DFT results

formula  space group  system  functional  result
RhScTi  P4/nmm  -  PET-OMAD-S (machine-learned potential)  lowest zone-centre optic mode frequency (negative when imaginary) 83.37 1/cm
Ge2LuO7Sc  C2  -  DFT-r2SCAN  lowest zone-centre optic mode frequency (negative when imaginary) 82.22 1/cm; mean high-frequency relative permittivity 3.480; polarization-averaged long-wavelength refractive index 1.865
Ir2InGe  P4/mmm  -  MACE-MPA-0 (machine-learned potential)  lowest zone-centre optic mode frequency (negative when imaginary) 38.58 1/cm
LuS4Ta  C2/c  +1% uniaxial strain along [001]  DFT-PBEsol  lowest zone-centre optic mode frequency (negative when imaginary) 69.57 1/cm